First-principles data

Calculations on FrZn2F6 in P-31m with DFT-r2SCAN yield a reflectance (450 nm) of 2 %, a reflectance (550 nm) of 15 %, a reflectance (633 nm) of 12 % and a reflectance (650 nm) of 11 %. Calculations on zirconium silicon selenide in P4/nmm, no. 129 with DFT-r2SCAN yield a reflectance (450 nm) of 40 %, a reflectance (550 nm) of 42 %, a reflectance (633 nm) of 39 % and a reflectance (650 nm) of 38 %.